Task: estimate the r2SCAN meta-GGA result for AlCuCa (space group P-62m).
Answer: σ_abs/V for a small spherical nanoparticle in water at λ = 400–700 nm 24 μm²/μm³ and σ_abs/V for a small spherical nanoparticle in water at λ = 700–1350 nm 6.1 μm²/μm³

Task: estimate the r2SCAN meta-GGA result for Sn9Ca2Sr (space group P4/mmm) (remark: metallic, and in good metals electrons carry most of the heat).
Answer: K/G 1.85, speed of sound (longitudinal) 3.62 km s⁻¹, shear sound velocity 2.03 km s⁻¹, average elastic wave velocity v_m 2.26 km s⁻¹, θ_D 223 K and κ_min 0.47 W m⁻¹ K⁻¹

Q: What does r2SCAN meta-GGA give for AlZnTa2 (space group Amm2)?
A: The mean Bader effective charge Q_B of Ta is 0.33 e, the mean Bader effective charge Q_B of Zn is -1.01 e and the mean Bader effective charge Q_B of Al is 0.36 e.

Task: estimate the HSE06 hybrid DFT result for Mo2Y2O7 (space group I41/a).
Answer: computed minimum direct band gap 1.44 eV